Calculated properties

formula & space group & system & functional & remark & result \\
\hline
In3AlN4 & Pm & biaxially strained by +0.75% in the (100) plane & r2SCAN+D4 & - & hole conductivity effective mass (directional harmonic mean) 0.275 m₀ \\
ScYAl2O6 & R32 & - & DFT-PBEsol & - & hole conductivity effective mass (directional harmonic mean) 0.925 m₀ \\
InAlSb2 & F-43m & - & DFT-PBEsol & - & hole conductivity effective mass (directional harmonic mean) 0.090 m₀ \\
ScZnInO4 & R3m & - & DFT (LDA) & - & hole conductivity effective mass (directional harmonic mean) 2.040 m₀ \\
CaH2GeO4 & I-42d & under 6 GPa & DFT-PBEsol & doubtful & hole conductivity effective mass (directional harmonic mean) 2.344 m₀ \\
ZrMoO5 & Pm & -1% biaxial strain in the (010) plane & DFT-PBE & - & hole conductivity effective mass (directional harmonic mean) 1.974 m₀; strain energy per atom 2.976 meV atom⁻¹; average in-plane stress (tensile positive) -3.155 GPa \\
α-quartz SiO2 & - & - & GLLB-SC & doubtful & hole conductivity effective mass (directional harmonic mean) 4.728 m₀ \\
InAl3O6 & Cm & +0.8% biaxial strain in the (001) plane & DFT-PBEsol & doubtful & hole conductivity effective mass (directional harmonic mean) 1.463 m₀ \\
SrO & P4/nmm & - & DFT-PBEsol & - & hole conductivity effective mass (directional harmonic mean) 1.426 m₀ \\
YSc3Al2N6 & C2 & +2% biaxial strain in the (001) plane, other dimensions held & DFT-PBEsol & - & hole conductivity effective mass (directional harmonic mean) 0.395 m₀ \\
In5GaP6 & P3m1 & - & DFT-PBEsol & - & hole conductivity effective mass (directional harmonic mean) 0.131 m₀ \\
Ge4SSe3 & Pm & -0.5% uniaxial strain along [001] & DFT (LDA) & doubtful & hole conductivity effective mass (directional harmonic mean) 0.476 m₀ \\